Computed values

crystal  symmetry  case  functional  remark  result
3R-MoS2  R3m  interstitial Al  r2SCAN+rVV10 with HSE06 band edges + a hydrogenic model with r2SCAN's band mass  a lower state may be missing  charge-state transition level (+/0) referenced to the VBM 1.35 eV; charge-state transition level (+/0) under the CBM 0.08 eV
gas-phase reaction Ge(NiPr2)4 → Ge(NHiPr)(NiPr2)3 + propene  -  -  PBE0-D3(BJ)  not checked against measurements  reaction enthalpy ΔH_r at T = 298 K 20.5 kJ mol⁻¹; ΔrS(298 K, 1 bar) 229 J/(mol K)
solid Cu(hfac)2  -  molecular crystal, space group P-1, 1 formula unit per primitive cell  PBE0-D4//rev-vdW-DF2  the same calculation in rev-vdW-DF2 missed its lab check on differences between like compounds  vibrationless sublimation energy Δ_subE at 0 K 104.2 kJ mol⁻¹; molar enthalpy of sublimation at T = 298 K 98.4 kJ mol⁻¹; ΔE_disp (D4 part of the static sublimation energy) 115.2 kJ mol⁻¹
initially unpassivated silver (100) surface with bromine adsorbed to an areal density of 0.8 atoms/nm²  -  reaction HBr(g) → Br(surface) + 1/2 H2(g), 1.33 nm² supercell  RPBE//r2SCAN+rVV10  r2SCAN+rVV10 missed its lab check  mean energy of reaction for building up this coverage from zero -0.81 eV
cobalt monoaluminide (CoAl)  Pm-3m, cubic  interstitial sulfur (S_i) diffusion, at the highest-energy saddle point for 3D diffusion, S coordinated by 2 Co and 3 Al  r²SCAN  run without spin, though r2SCAN would give the crystal moments  minimum S-Co distance 1.95 Å; minimum S-Al distance 2.02 Å; separation of the sulfur atom from the closest ideal S-neighboring aluminum lattice site 1.38 Å; site-to-site distance d for the S jump 1.27 Å
bare W(110)  -  reaction Mo(NtBu)2(NMe2)2 → Mo(NtBu)(NMe2)2* + NtBu* (Mo(NtBu)2(NMe2)2 = bis(tert-butylimido)bis(dimethylamido)molybdenum) at a full inhibitor layer of ethanol (bound by EtOH → C2H5O* + ½ H2; 6.7 per nm²), less one molecule per cell,, 1.48 nm² cell  rev-vdW-DF2//r2SCAN+rVV10  not checked against measurements; from a constrained structure, not a true saddle; its electronic state is in doubt; the reference layer relaxed to a lower form  transition-state energy relative to the separated reactants 5.47 eV; activation energy from the adsorbed state 6.16 eV; ΔE‡ shift of the TS level by the inhibitor (inhibited − uninhibited, best site on each) 9.92 eV
wurtzite AlN with Sr on 4.17% of the cation sites and Si on 4.17% of the cation sites  -  stress-free, one quasi-random Al44Sr2Si2N48 cell  LDA  not checked against measurements  a-axis length 3.113 Å; c-axis lattice parameter 4.987 Å
the gas-phase ion-pair formation e⁻ + CHF2CF2CHF2 → CHF2CF2CHF⁺ + F⁻ + e⁻  -  parent molecule: 1,1,2,2,3,3-hexafluoropropane  PBE0-D3(BJ)//ωB97X-D3(BJ)  not checked against measurements  thermochemical reaction threshold ΔE(0 K) 10.84 eV